First-principles data

cubic IrAl (space group #221), bromine trapped by the iridium vacancy, Br next to 8 Al and 5 Ir by r2SCAN (remark: the real crystal is probably full of vacancies, unlike this ideal one) -> Br LVM energy (lowest of 3 modes, fixed host) 14 meV, Br LVM energy (middle of 3 modes, fixed host) 15 meV, highest vibrational mode energy ħω of Br (host atoms fixed) 15 meV
cubic scandium trialuminide (Al₃Sc) (space group #221), bromine trapped by the scandium vacancy, Br next to 12 Al by r2SCAN -> Br LVM energy (lowest of 3 modes, fixed host) 14 meV, Br LVM energy (middle of 3 modes, fixed host) 14 meV, highest vibrational mode energy ħω of Br (host atoms fixed) 14 meV
cubic aluminium (Al) (space group #225), one bromine atom captured by a single vacancy, Br next to 12 Al by r2SCAN -> Br LVM energy (lowest of 3 modes, fixed host) 10 meV, Br LVM energy (middle of 3 modes, fixed host) 10 meV, highest vibrational mode energy ħω of Br (host atoms fixed) 10 meV